crystal, space group, system, functional, remark, electron affinity χ [eV], measured
scheelite-type NaO4I, I41/a, "(001) surface, 5.7 Å film", r2SCAN, -, 5.50, -
WSSe, -, "Cr substituting for W in a sheet, 14.3% Cr", LAK, doubtful, 3.68, -
hieratite (K2SiF6), -, "(110) slab, slab thickness = 11.5 Å", PBE0@PBE, -, 0.81, -
(0001)-oriented ilmenite-type ZnSnO3 surface, No. 148, slab thickness = 18.7 Å, PBEsol, -, 5.18, -
(100)-oriented TiSnO4 surface, No. 119, slab thickness = 5.7 Å, PBE, -, 4.19, -
In2PSb, P3m1, "(11-20) surface, 4.4 Å film", HSE06+D3(BJ), -, 3.38, -
HfZrSe4, No. 12, "nanosheet, 2-layer", PBEsol, -, 5.21, -
GeSiO4, C2221, "(110) surface, 5.0 Å film", HSE06@PBE, -, 3.56, -
(100)-oriented PbSi2C3 surface, No. 44, slab thickness = 6.5 Å, HSE06, -, 4.51, -
GeCrTe3, -, "Fe-on-Cr substitution (FeCr) in a sheet, 1-in-6 replacement", PBEsol, -, 4.59, -
wurtzite InN, P63mc, "(10-10) surface, 6.1 Å film", PBE+D3, -, 4.42, InN (P63mc): electron affinity 5.8 eV
(100)-oriented CsAuBr3 perovskite surface, No. 139, slab thickness = 15.9 Å, PBE, -, 5.11, -
(11-20)-oriented PbSnSTe surface, No. 160, slab thickness = 8.8 Å, PW91, -, 3.67, -
(001)-oriented Cd2P3I surface, No. 15, slab thickness = 7.4 Å, PBE+D3(BJ), -, 4.52, -
(11-20)-oriented CaBe2CS surface, No. 156, slab thickness = 5.1 Å, HSE06@PBE, -, 1.77, -
(11-20)-oriented AlB2N3 surface, No. 156, slab thickness = 5.5 Å, PBEsol, -, 2.57, -